Computed values

At the DFT (r2SCAN) level, BaCa<sub>3</sub>Ni [Pm-3m] shows a C11 of 36.5 GPa, a C12 of 15.4 GPa and a C44 of 13.7 GPa.
According to DFT (r2SCAN), B2 ScRu has an imaginary part of the interband dielectric function at 0.5 eV of 18, an imaginary part of the interband dielectric function at 0.75 eV of 11, an imaginary part of the interband dielectric function at 1 eV of 3.3, an imaginary part of the interband dielectric function at 1.25 eV of 2.5, an imaginary part of the interband dielectric function at 1.5 eV of 3.5 and an imaginary part of the interband dielectric function at 2 eV of 6.5.
At the DFT (r2SCAN) level, Hf<sub>3</sub>Ru<sub>2</sub>Cu [P4/mmm] shows a C11 of 329 GPa, a C12 of 113 GPa, a C13 of 117 GPa, a C33 of 272 GPa, a C44 of 79.6 GPa and a C66 of 73.8 GPa.
At the r²SCAN+rVV10 level, Sr<sub>9</sub>Bi<sub>3</sub>N<sub>2</sub> [P-3m1] shows a density of states at the Fermi energy including spin-orbit interaction of 0.22 per eV per atom.
At the DFT (r2SCAN) level, HfTiCuAu [P4mm] shows a mean imaginary dielectric constant ε₂ due to interband transitions at wavelengths of 800 to 2500 nm of 20.
At the hybrid DFT (HSE06) level, LiCd<sub>2</sub>CrF<sub>8</sub> [Cmmm] shows a calculated VBM–CBM gap of 5.27 eV.
At the DFT (r2SCAN) level, La3NiCu [C2/m] shows a 3d-projected electron count per Cu site in the occupied bands of 9.7 and a mean energy of the filled copper 3d states measured from the Fermi level of -3.32 eV.
At the r²SCAN+rVV10 level, (NH4)2HPO3·H2O [P21/c] shows a H–O nearest-neighbor distance of 0.98 angstrom, a N–H nearest-neighbor distance of 1.03 angstrom, a H–P nearest-neighbor distance of 1.42 angstrom and a P–O nearest-neighbor distance of 1.53 angstrom.
At the r²SCAN+rVV10 level, Y<sub>3</sub>GaSe<sub>6</sub> [Cmc2<sub>1</sub>] shows a formation energy from the elements of -1.81 eV per atom.
At the r²SCAN+rVV10 level, AuF<sub>2</sub> [Immm] shows an electron DOS effective mass of 5.0 m_e, an effective density of states for electrons at T = 300 K of 2.8e+20 cm^-3, an energy offset of the next same-spin conduction band of 2.67 eV, an effective mass (holes) of 4.3 m_e, an effective hole mass for density of states calculations of 8.6 m_e and a 300 K effective density of valence-band states N<sub>V</sub> of 6.4e+20 cm^-3.
At the DFT (r2SCAN) level, Sc<sub>6</sub>ZnGa<sub>3</sub> [P2<sub>1</sub>/m] shows an average Bader volume of Sc of 13.5 Å^3, an average Bader volume of Zn of 29.1 Å^3 and an average Bader volume of Ga of 29.2 Å^3.
According to DFT (r2SCAN), SrZnF<sub>4</sub> [P2<sub>1</sub>/c] has a C44 of 33.8 GPa, a C55 of 31.3 GPa, a C66 of 40.2 GPa, a C15 of 0.9 GPa, a C25 of -3.3 GPa and a C35 of 15.5 GPa.